r2SCAN+rVV10 gives OH adsorbed on hydroxylated α-Al2O3(0001), with 15.3 bridging OH per nm² (coverage 0.73 per nm², intact) (remark: at best metastable, as a reacted form is lower in r2SCAN+rVV10) a net Bader charge on the adsorbate of -0.07 e, a vacuum level shift on adsorption of 0.34 eV and a magnitude of the adsorbate's Hirshfeld spin moment of 0.92 μB.
rev-vdW-DF2 predicts that ring-C6 adsorbed on Si-terminated tetragonal MoSi2(112) (ring-C6: a ring of bare carbon atoms) (remark: a pose that displaces a surface atom is lower) has a net Bader charge on the adsorbate of -3.37 e, a work function change on adsorption (one adsorbate per 1.24 nm²) of 0.22 eV and a highest harmonic wavenumber of the adsorbate of 1308 cm-1.
rev-vdW-DF2 predicts that Rh(cyclo[CCHCHCHCH])(C2H4)2 on Rh(111) has a net Bader charge on the adsorbate of -0.08 e, a work function change on adsorption (one adsorbate per 1.57 nm²) of -1.00 eV and a highest harmonic wavenumber of the adsorbate of 3119 cm-1.
r2SCAN+rVV10 gives Mo(NMe2)4 adsorbed on bare monoclinic WO3(001) (coverage 0.92 per nm², intact) (remark: the gap nearly closes, so it's sensitive to the cell and method) a net Bader charge on the adsorbate of 0.93 e, a vacuum level shift on adsorption of -2.55 eV and a magnitude of the adsorbate's Hirshfeld spin moment of 0.94 μB.
r2SCAN+rVV10 gives SiH3(NiPr2) on Ge(100)-(2×1) with each dimer atom capped by a single H (coverage 0.78 per nm², intact) a net Bader charge on the adsorbate of -0.01 e and a vacuum level shift on adsorption of -0.11 eV.
rev-vdW-DF2 predicts that the Al(N(CH3)2)F surface species on RuAl(100) cut so that Al forms the outermost layer has a net Bader charge on the adsorbate of -1.05 e, a work function change on adsorption (one adsorbate per 1.07 nm²) of 0.14 eV and a highest harmonic wavenumber of the adsorbate of 3028 cm-1.
rev-vdW-DF2 gives CH adsorbed on Si-terminated CoSi2(111) precovered with 8.1 O per nm² (1.12 nm² cell) (remark: the surface itself rearranges; the layer rearranges into a lower form than its reference; an adsorbed state may be short-lived; the layer has a lower arrangement that the search missed; the search may have missed a lower arrangement of the layer; may include a further rebuilding of the surface) a net Bader charge on the adsorbate of -1.39 e, a work function change on adsorption of 0.06 eV and a highest harmonic wavenumber of the adsorbate of 2949 cm-1.
r2SCAN+rVV10 gives SiH(NMe2)3 adsorbed on bare C54-TiSi2(001) (coverage 0.64 per nm², intact) (remark: the thin slab distorts; the surface is metastable, as it has a lower form) a net Bader charge on the adsorbate of -0.07 e and a work function change on adsorption of -0.72 eV.